Computed values

(111) TB in C54 TiSi₂, a shortest, c longest by RPBE (remark: not checked against measurements) => grain boundary energy 0.811 J/m²
amorphous InGaZnO4 of low density (4.75 g/cm³), Ga atom (bonded to 4 O; 3.75 Å from the defect) at interstitial H (charge +1; as a hydroxyl; nearest metals Zn at 2.4 Å, In at 2.5 Å, Zn at 2.6 Å, Ga at 3.3 Å and Ga at 3.7 Å) by r²SCAN (remark: not checked against measurements; a learned potential made the glass; without the cell's charged background, about 0.2 eV higher per unit of positive charge; with the core hole its sign may differ) => initial-state Ga 1s binding-energy shift (relative to its element's mean in the defect-free film) 0.02 eV, initial-state Ga 1s binding-energy shift (relative to the same atom without the defect) 0.07 eV
tungsten hemicarbide (space group P-31m, No. 162), Ru atom occupying a C lattice site (RuC), lowest-energy inequivalent site, rich limits bounded by the elemental phases or spontaneous vacancy formation, competing compounds not considered by optB86b-vdW on r²SCAN geometries (remark: not checked against measurements) => solution energy (W-rich, Ru from bulk Ru) 4.36 eV, solution energy (C-rich, Ru from bulk Ru) 4.52 eV
Ge-substituted wurtzite GaN (cation-site fraction 18.8%) with compensating cation vacancies (cation-site fraction 6.25%), zero pressure, one Ga₃₆Ge₉N₄₈ SQS by PBEsol (remark: not checked against measurements) => static permittivity perpendicular to c (at fixed strain) 10.37, static permittivity along c (at fixed strain) 11.53
pristine RuAl(110), surface Ru atom (bonded to H, 6 Al and 4 Ru, and to B of the adsorbate; 0.1 Å above the adsorbate-free surface's top heavy atom; one of 2 alike) beside intact adsorbed BH3, areal coverage of 1.00 per square nanometer by PBEsol ΔSCF on r²SCAN+rVV10 geometries (remark: its lab check passed, but had no case like this; partly dissociated, with a bond stretched by over 18%) => core-level Ru 3d5/2 binding-energy shift (relative to the substrate's own line) 0.33 eV
hydrogen-passivated Si₀.₅Ge₀.₅(100)-2×1 surface (one H on each dimer atom), O atom (in C2H5O2; bonded to H and C) of reacted acetic acid (turned into C2H5O2 (with H from the slab, on Si)), areal coverage of 0.82 per square nanometer by r²SCAN ΔSCF on r²SCAN+rVV10 geometries (remark: not checked against measurements; one random arrangement of the alloy; other products may be lower) => core-level O 1s binding-energy shift (relative to O bonded to H and C in gaseous AcOH) -2.48 eV, initial-state part of the O 1s shift (relative to O bonded to H and C in gaseous AcOH) -0.56 eV, final-state (screening) part of the O 1s shift (relative to O bonded to H and C in gaseous AcOH) -1.92 eV
Sn₃ZnZr₅ (space group P6₃/mcm, No. 193), at the r2SCAN equilibrium geometry by r²SCAN => ballistic conductance per area (across the (0001) plane) 0.512 ×10¹⁵ S/m², ballistic conductance per area (across the (10-10) plane) 0.220 ×10¹⁵ S/m², ballistic conductance per area (across the (11-20) plane) 0.223 ×10¹⁵ S/m², ballistic conductance per area (across the (10-11) plane) 0.440 ×10¹⁵ S/m²
c-diindium trioxide, Ag atom occupying an In lattice site (AgIn), 24d Wyckoff site, 6 O neighbors at an average of 2.19 Å, most favourable growth conditions, Δμ_Ag = 0 eV and Δμ_In = -2.98 eV relative to the elemental phases by r²SCAN with HSE06 band edges (remark: not checked against measurements) => formation energy with Fermi level at valence band top (charge +2) 0.45 eV, formation energy with Fermi level at valence band top (charge +1) 0.91 eV, formation energy with Fermi level at valence band top (charge 0) 2.08 eV, formation energy with Fermi level at valence band top (charge -1) 4.30 eV, formation energy with Fermi level at valence band top (charge -2) 7.67 eV, formation energy with Fermi level in mid gap 2.08 eV
HfO2 (space group Pca21), Si on O's site, on the 4a site with 3 Hf + 1 O neighbours at a mean 2.21 Å by DD-RSH-CAM => distance from the Si atom to its nearest neighbour, O (charge +6) 1.75 Å, displacement of the Si atom from the lattice site (charge +6) 1.75 Å, distance from the Si atom to its nearest neighbour, O (charge +2) 1.71 Å, displacement of the Si atom from the lattice site (charge +2) 1.12 Å, distance from the Si atom to its nearest neighbour, O (charge 0) 1.79 Å, displacement of the Si atom from the lattice site (charge 0) 0.88 Å
gas-phase reaction MoOCl4 + C6H5OH → MoO(OC6H5)Cl3 + HCl, second reactant: a molecular model of a phenolic hydroxyl; surface modeled: an oxidised carbon mask, or a resist by PW6B95-D3(BJ)//ωB97X-D3(BJ) (remark: not checked against measurements) => reaction enthalpy at 298 K -37.0 kJ/mol
gas-phase dissociation Hf(MeCp)2(OMe)⁺ → Hf(MeCp)(OMe) + MeCp⁺ by ωB97M-V//ωB97X-D3(BJ) (remark: not checked against measurements; spin-contaminated; a ground state's spin is unsure) => dissociation energy at 0 K 7.08 eV
reaction Si(CH3)3(N(C(CH3)(NCH3))(CH3))* → Me-amd* + Si(CH3)3* on Ir(111), Me-amd: N,N'-dimethylacetamidinate by harmonic transition-state theory on rev-vdW-DF2 (remark: this method missed its lab check on barriers) => log10 of the forward rate constant in s⁻¹ (200 °C) 4.6, log10 of the forward rate constant in s⁻¹ (300 °C) 6.1, log10 of the forward rate constant in s⁻¹ (400 °C) 7.2, log10 of the backward rate constant in s⁻¹ (300 °C, per site at unit coverages) -5.3, log10 of the reaction probability per collision from the gas (300 °C) -0.1